First-principles data

| crystal | space group | functional | result |
|---|---|---|---|
| MnInO(AsO4) | C2/c, monoclinic | r²SCAN | E(lowest non-altermagnetic order) − E(lowest altermagnetic order) -3.9 meV per magnetic atom |
| ErFe4Si2 | Pnnm | r²SCAN | E(lowest non-altermagnetic order) − E(lowest altermagnetic order) -27.8 meV per magnetic atom |
| ScTi2O5 | Cc, monoclinic | r2SCAN+U | E(lowest non-altermagnetic order) − E(lowest altermagnetic order) -11.2 meV per magnetic atom |
| GdMoO5 | P21/c | r²SCAN | E(lowest non-altermagnetic order) − E(lowest altermagnetic order) -0.9 meV per magnetic atom |
| Ca2MnNbO6 | P1, triclinic | r²SCAN | E(lowest non-altermagnetic order) − E(lowest altermagnetic order) -59.9 meV per magnetic atom |
| NiMoO4 | I41md | r2SCAN+U | E(lowest non-altermagnetic order) − E(lowest altermagnetic order) -6.2 meV per magnetic atom |
| CrVSiO4F | C2/c, monoclinic | r²SCAN | E(lowest non-altermagnetic order) − E(lowest altermagnetic order) -25.3 meV per magnetic atom |
| CoNi | Fd-3m, cubic | r²SCAN | E(lowest non-altermagnetic order) − E(lowest altermagnetic order) -200.8 meV per magnetic atom |
| Mn2RhO6 | P42/mnm, tetragonal | r²SCAN | E(lowest non-altermagnetic order) − E(lowest altermagnetic order) 12.3 meV per magnetic atom; mean altermagnetic band splitting 0.058 eV; maximum altermagnetic spin splitting 0.45 eV |
| Cu2SiO4 | P42/nnm | r2SCAN+U+rVV10 | E(lowest non-altermagnetic order) − E(lowest altermagnetic order) -2.0 meV per magnetic atom |
| TiRuO4 | P21/c, monoclinic | r2SCAN+U | E(lowest non-altermagnetic order) − E(lowest altermagnetic order) -9.6 meV per magnetic atom |
| MnTiO4 | I41md, tetragonal | r²SCAN | E(lowest non-altermagnetic order) − E(lowest altermagnetic order) -7.2 meV per magnetic atom |